DFT results

NaCr3Se3 (sodium chromium selenide) (space group #176) | DFT-r2SCAN | electron effective mass: 0.97 m_e